formula & case & method & remark & length of the newly formed Ge-H bond in the product [Å] \\
\hline
Ge(100)-(2×1), with one I on each dimer atom & etch step (*Ge)2(*GeI)GeI + H(g) → Ge-H-Ge, with the radical bridging the two atoms whose bond has parted (H• breaking the Ge-Ge back bond), 1.28 nm² cell & r2SCAN+rVV10 & a structure isn't fully relaxed; its electronic state is in doubt & 1.73 \\